Q: What does PBEsol on r2SCAN+rVV10 geometries give for a shorted capacitor of polar (Pca21) ZrO2 (111) between Ru(0001) electrodes (6 cation planes thick, hcp Ru strained to fit the film, abrupt single-domain model, polarization counted from cubic fluorite, with 1/2 O removed and 1/2 N added for each outermost cation at its top interface, polarized away from the top interface) (remark: the same calculation in HSE06 missed its lab check)?
A: The electron barrier (interface that the polarization points away from) is 1.31 eV, the electron barrier (interface that the polarization points toward) is 1.59 eV, the hole barrier (interface that the polarization points away from) is 2.50 eV and the hole barrier (interface that the polarization points toward) is 2.23 eV.

Task: estimate the LAK on r2SCAN geometries result for an O atom (bonded to 3 In; to 4 In without the defect; 3.09 Å from the defect) at an O vacancy holding two H (charge 0; as two H on metals; the missing O was bonded to 1 In, 2 Ga and 1 Zn; nearest metals Ga at 1.7 Å, Zn at 1.8 Å, In at 2.2 Å, Ga at 3.1 Å and In at 3.7 Å) in amorphous multicomponent oxide with In, Ga and Zn cations in a mole ratio of 2:1:1 (remark: such values missed their lab check; a learned potential made the glass).
Answer: quadrupole coupling C_Q of ¹⁷O 3.44 MHz

Q: What does LDA on rescaled PBEsol geometries give for the open step along [11-2] on the (111) surface of Pt in Fm-3m (unreconstructed, one layer high) (remark: the same calculation in r2SCAN+rVV10 missed its lab check)?
A: The ratio of step energies (this one's per length to that of the B step (close-packed, with a triangular microfacet)) is 1.43 and the step formation energy per length (extrapolated to an isolated step from terraces 5.5 to 13.8 Å wide) is 152.3 meV/Å.

Q: What does r2SCAN+rVV10 on rev-vdW-DF2 geometries give for an ordered monolayer of the carboxylic acid C12H22O2 (R-COOH → RCOO* + ½ H2, R = undec-10-enyl) on clean Ru(0001) (remark: not checked against measurements; a small difference, which magnifies errors)?
A: The reaction energy per added molecule (on going from 3.97 to 4.54 per nm², negative if favourable) is -3.0 eV and the reaction energy per added molecule (on going from 4.54 to 5.29 per nm², negative if favourable) is -1.5 eV.

Q: What does r2SCAN ΔSCF give for an In atom (with a share of the trapped electrons; neighbours O at 2.17, 2.21, 2.22, 2.23 and 2.30 Å; nearest metal Ga at 2.84 Å; 1.88 Å from the defect) at an O vacancy (charge 0; the missing O was bonded to 1 In and 2 Ga; nearest metals Ga at 1.5 Å, In at 1.9 Å, Ga at 2.4 Å, Ga at 3.3 Å and Ga at 3.7 Å) in amorphous multicomponent oxide with In, Ga and Zn cations in a mole ratio of 2:3:1 (remark: not checked against measurements; a learned potential made the glass)?
A: The core-level In 3d binding-energy shift (relative to its element's mean in the defect-free film) is -0.43 eV.

Task: estimate the HSE result for a Si atom (bonded to 4 O at 1.61 to 1.63 Å; 2.3 Å from the defect's centre; 4.2 Å into the amorphous SiO2 from the interface) at an O vacancy (charge +2; 6.2 Å into the amorphous SiO2 from the interface) in a stack of m-HfO2(001) on a-SiO2 (remark: one small model of the interface; includes a wider rearrangement of the stack; not converged with the cell's size).
Answer: intrinsic-atomic-orbital (IAO) charge of Si (ground state) 1.85 e

Q: What does HSE give for the silicon–silicon complex (Si_N–Si_N) in β-Si3N4 (charge +1, spin 1/2, on the N site with 3 Si at a mean 1.73 Å and the N site with 3 Si at a mean 1.73 Å, about C3 symmetry, nucleus: Si with 4 Si at 2.20 to 2.43 Å, part of the defect, 2.43 Å from the atom with the most spin) (remark: this charge is never the stable one)?
A: The net spin on the atom (in its Voronoi cell) is 0.317 electrons, the net s spin on the atom (in its PAW sphere) is 0.009 electrons, the net p spin on the atom (in its PAW sphere) is 0.132 electrons and the net d spin on the atom (in its PAW sphere) is 0.008 electrons.

Q: What does ωB97M-V//ωB97X-D3(BJ) give for the gas-phase dissociation ScCp2(SiH3)⁻ → ScCp2⁻ + SiH3 (remark: not checked against measurements; a ground state's spin is unsure)?
A: The dissociation energy at 0 K is 3.38 eV.